Calculated properties

Q: What does PET-OMAD-S (machine-learned potential) give for RhRu6 (R-3m, No. 166)?
A: The lowest optical phonon frequency at Γ (imaginary shown as negative) is 78.32 cm⁻¹.

Task: estimate the rVV10 result for CrMnO2F2 (Cmmm).
Answer: lowest optical phonon frequency at Γ (imaginary shown as negative) 23.15 cm⁻¹

Task: estimate the HSE06 hybrid DFT result for TaRhNi4 (F-43m, No. 216).
Answer: lowest optical phonon frequency at Γ (imaginary shown as negative) 128.5 cm⁻¹

Q: What does rVV10 give for C8H10 (Pbca) (-3% biaxial strain in the (100) plane)?
A: The lowest optical phonon frequency at Γ (imaginary shown as negative) is 19.28 cm⁻¹.

Task: estimate the rVV10 result for C12H4N2Se2 (P-1).
Answer: lowest optical phonon frequency at Γ (imaginary shown as negative) 14.38 cm⁻¹

Task: estimate the GGA-PBEsol result for Cs2CuRhF6 (Fm-3m).
Answer: lowest optical phonon frequency at Γ (imaginary shown as negative) 78.01 cm⁻¹, strong-absorption onset (α = 10 μm⁻¹) 0.996 eV, optical reflectivity at a wavelength of 589 nm 57.46 % and refractive index n (λ = 589 nm) 0.312

Q: What does MACE-MPA-0 (machine-learned potential) give for Th2NiSnN2As2 (P-4m2)?
A: The lowest optical phonon frequency at Γ (imaginary shown as negative) is -79.89 cm⁻¹.

Q: What does PET-OMAD-S (machine-learned potential) give for Au8AgSi2 (C2/m, No. 12)?
A: The lowest optical phonon frequency at Γ (imaginary shown as negative) is 25.92 cm⁻¹.

Task: estimate the GGA-PBEsol result for Ba2PdHg3Ga4 (P-4m2, No. 115).
Answer: lowest optical phonon frequency at Γ (imaginary shown as negative) -26.65 cm⁻¹

Task: estimate the PET-OMat-S (machine-learned potential) result for Hf5Ni3 (P4/mmm, No. 123).
Answer: lowest optical phonon frequency at Γ (imaginary shown as negative) 40.71 cm⁻¹

Task: estimate the MACE-MPA-0 (machine-learned potential) result for ordered Hf0.25Zr0.75O2 (P1, No. 1).
Answer: lowest optical phonon frequency at Γ (imaginary shown as negative) 112.2 cm⁻¹

Task: estimate the SevenNet-0 (machine-learned potential) result for CuAgSi4Sb6 (Cm).
Answer: lowest optical phonon frequency at Γ (imaginary shown as negative) 39.41 cm⁻¹

Task: estimate the GFN1-xTB (tight binding) result for WPd12 (Im-3, No. 204).
Answer: lowest optical phonon frequency at Γ (imaginary shown as negative) 74.59 cm⁻¹

Task: estimate the MACE-MPA-0 (machine-learned potential) result for ordered Hg0.4Mg0.6Se0.6Te0.4 (Cm, No. 8).
Answer: lowest optical phonon frequency at Γ (imaginary shown as negative) 26.31 cm⁻¹

Q: What does r2SCAN meta-GGA give for CaAuCd3 (I4mm, No. 107)?
A: The lowest optical phonon frequency at Γ (imaginary shown as negative) is 60.11 cm⁻¹.

Task: estimate the MEAM (force field) result for Ti2Pt3 (Cmcm).
Answer: lowest optical phonon frequency at Γ (imaginary shown as negative) 94.20 cm⁻¹